compound  space group  method  calculated bandgap energy [eV]
PtVMoSe6 (platinum vanadium molybdenum selenide)  Cm, no. 8  r2SCAN+rVV10  0.00
Zn3Mg3S5Se  P1, no. 1  r2SCAN  3.23